L21 MnCo2Al (+2.4% biaxial strain in the (111) plane, other dimensions held) was studied in CHGNet 0.3.0 (machine-learned potential), where its E_strain equals 16.39 meV atom⁻¹ and its average of the two in-plane principal stresses (tension taken as positive) equals 8.490 GPa.
Within r²SCAN+SOC, Rb2LiIrBr6 in P-3m1 (-1.2% biaxial strain in the (11-20) plane) is found to have an E_strain of 0.781 meV atom⁻¹ and an average of the two in-plane principal stresses (tension taken as positive) of -0.350 GPa.
Within PET-MAD-S 1.6 (machine-learned potential), Ti3Pd5 in P4/mmm (+1.6% biaxial strain in the (110) plane, other dimensions held) is found to have an E_strain of 8.682 meV atom⁻¹ and an average of the two in-plane principal stresses (tension taken as positive) of 5.413 GPa.
Within N12, Cd2Zn3S2Te3 in R3m (+1.6% biaxial strain in the (0001) plane) is found to have an E_strain of 3.286 meV atom⁻¹ and an average of the two in-plane principal stresses (tension taken as positive) of 1.432 GPa.
Within DFT-HSE06, hexagonal zirconium monoxide in P-62m (-0.8% uniaxial strain along [1-100]) is found to have an E_strain of 0.806 meV atom⁻¹ and a longitudinal stress in uniaxial tension (+) or compression (−) of -2.580 GPa.
MgCd3SeTe3 in R3m (+3.6% shear strain between [11-20] and [0001]) was studied in r²SCAN+D4, where its E_strain equals 1.630 meV atom⁻¹ and its shear stress equals 0.445 GPa.
Within DFT-PBEsol, CdZn6S7 in R3m (+1.8% shear strain between [11-20] and [0001]) is found to have an E_strain of 0.532 meV atom⁻¹ and a shear stress of 0.475 GPa.
Within DFT-PBEsol, GaAl4PSb4 in R3m (+1% biaxial strain in the (0001) plane) is found to have an E_strain of 2.041 meV atom⁻¹ and an average of the two in-plane principal stresses (tension taken as positive) of 1.186 GPa.
Within GFN1-xTB (tight binding), ordered AlP0.5As0.5 in P3m1 (-1.5% uniaxial strain along [0001]) is found to have an E_strain of 1.865 meV atom⁻¹ and a longitudinal stress in uniaxial tension (+) or compression (−) of -1.853 GPa.
Within DFT (LDA), GaAlB2N4 in Pm (-3% biaxial strain in the (010) plane) is found to have an E_strain of 33.36 meV atom⁻¹ and an average of the two in-plane principal stresses (tension taken as positive) of -22.45 GPa.
4H-zinc sulfide in P63mc (+1.6% uniaxial strain along [0001], other dimensions held) was studied in DFT-r2SCAN, where its E_strain equals 2.086 meV atom⁻¹ and its longitudinal stress in uniaxial tension (+) or compression (−) equals 2.366 GPa.
Tl2H2I3Br in Fmm2 (-0.5% biaxial strain in the (001) plane) was studied in DFT-PBEsol, where its E_strain equals 0.146 meV atom⁻¹ and its average of the two in-plane principal stresses (tension taken as positive) equals -0.154 GPa.
Ti2Pt2GeSi in P-4m2 (-1.2% biaxial strain in the (001) plane) was studied in DFT-r2SCAN, where its E_strain equals 3.475 meV atom⁻¹ and its average of the two in-plane principal stresses (tension taken as positive) equals -2.595 GPa.
Within MACE-MPA-0+D3(BJ) (machine-learned potential), ordered Mg0.25Zn0.75Te in P-43m (+3% biaxial strain in the (110) plane, other dimensions held) is found to have an E_strain of 17.39 meV atom⁻¹ and an average of the two in-plane principal stresses (tension taken as positive) of 2.897 GPa.
zinc telluride in F-43m (+4.5% shear strain between [001] and [110]) was studied in DFT (LDA), where its E_strain equals 6.007 meV atom⁻¹ and its shear stress equals 1.571 GPa.
Sr3Ti2ZrO9 in P-3m1 (-2.4% biaxial strain in the (0001) plane) was studied in DFT-PBEsol, where its E_strain equals 15.37 meV atom⁻¹ and its average of the two in-plane principal stresses (tension taken as positive) equals -8.363 GPa.
MnFe2Co3 in P4/mmm (+2.4% biaxial strain in the (110) plane) was studied in MEAM (force field), where its E_strain equals 14.56 meV atom⁻¹ and its average of the two in-plane principal stresses (tension taken as positive) equals 7.983 GPa.
In4AsPSb2 in I-4 (+2% uniaxial strain along [001]) was studied in MACE-MPA-0+D3(BJ) (machine-learned potential), where its E_strain equals 1.080 meV atom⁻¹ and its longitudinal stress in uniaxial tension (+) or compression (−) equals 0.578 GPa.
Within DFT-PBEsol, InAl3Ga2N6 in Cm (+3% biaxial strain in the (001) plane) is found to have an E_strain of 24.18 meV atom⁻¹ and an average of the two in-plane principal stresses (tension taken as positive) of 10.71 GPa.
Within GAM, ScAl2N3 in I-4m2 (-2.25% uniaxial strain along [100], other dimensions held) is found to have an E_strain of 6.547 meV atom⁻¹ and a longitudinal stress in uniaxial tension (+) or compression (−) of -7.620 GPa.
MnP-type nickel monosilicide in Pnma (+4.5% biaxial strain in the (001) plane, other dimensions held) was studied in PET-OMat-S (machine-learned potential), where its E_strain equals 51.53 meV atom⁻¹ and its average of the two in-plane principal stresses (tension taken as positive) equals 13.53 GPa.
beta-cristobalite-type GeO2 in I-42d (+3% biaxial strain in the (001) plane) was studied in DFT-PBEsol, where its E_strain equals 2.489 meV atom⁻¹ and its average of the two in-plane principal stresses (tension taken as positive) equals 0.991 GPa.
Pb4SSe2Te in P4/mmm (+1% biaxial strain in the (001) plane, other dimensions held) was studied in DFT (LDA), where its E_strain equals 2.682 meV atom⁻¹ and its average of the two in-plane principal stresses (tension taken as positive) equals 1.517 GPa.
magnesium selenate in I-4 (+1.5% biaxial strain in the (001) plane) was studied in SevenNet-l3i5+D3(BJ) (machine-learned potential), where its E_strain equals 0.273 meV atom⁻¹ and its average of the two in-plane principal stresses (tension taken as positive) equals 0.167 GPa.